{"formula": "initially bare α-quartz SiO2(0001), closed by siloxane bridges, then modified (added HF: 7.0 per nm²)", "case": "recoil ejection of H2O from the surface, kick along the outward normal to the group H2O as a whole, which has no covalent bonds to the surface and whose O lies 0.60 Å below the highest atom, 1.44 nm² cell at 0 K, one trajectory after a recoil of 0.8502 eV", "xc": "r²SCAN molecular dynamics", "remark": "may be off, as the trajectory didn't conserve energy well", "magnetic moment within the H2O's atomic spheres (at 17.8 fs) [μB]": 0.00, "magnetic moment within the H2O's atomic spheres (at 37.3 fs) [μB]": 0.00, "magnetic moment within the H2O's atomic spheres (at 59.8 fs) [μB]": 0.00, "magnetic moment within the H2O's atomic spheres (at 85.3 fs) [μB]": 0.00}